DD-r2SCAN run on monoclinic hafnium oxide in P21/c, no. 14, copper-zirconium pair (Cu(i)–Zr(Hf)), most stable configuration of each charge state (remark: not checked against measurements) finished: lowest principal value of the elastic dipole (positive if it expands the crystal) (charge -1, Fermi level at the valence band top) = 8.7 eV, middle principal value of the elastic dipole (positive if it expands the crystal) (charge -1, Fermi level at the valence band top) = 13.8 eV, highest principal value of the elastic dipole (positive if it expands the crystal) (charge -1, Fermi level at the valence band top) = 22.3 eV
HSE06 hybrid DFT run on wurtzite gallium nitride, oxygen-manganese pair (O(N)–Mn(Ga)), most stable configuration of each charge state (remark: not checked against measurements) finished: lowest principal value of the elastic dipole (positive if it expands the crystal) (charge +1, Fermi level at the valence band top) = -4.3 eV, middle principal value of the elastic dipole (positive if it expands the crystal) (charge +1, Fermi level at the valence band top) = 5.1 eV, highest principal value of the elastic dipole (positive if it expands the crystal) (charge +1, Fermi level at the valence band top) = 6.4 eV
r2SCAN meta-GGA run on zinc-blende gallium arsenide, silicon-magnesium pair (Si(Ga)–Mg(Ga)), most stable configuration of each charge state finished: lowest principal value of the elastic dipole (positive if it expands the crystal) (charge 0) = 1.4 eV, middle principal value of the elastic dipole (positive if it expands the crystal) (charge 0) = 1.7 eV, highest principal value of the elastic dipole (positive if it expands the crystal) (charge 0) = 2.1 eV